Calculated properties

r2SCAN+DMFT at 600 K with no U on the anions predicts that K<sub>3</sub>V<sub>3</sub>O<sub>8</sub> (P-3m1, No. 164) has an α<sub>sol</sub> (200 nm film, DMFT) of 42.6 %.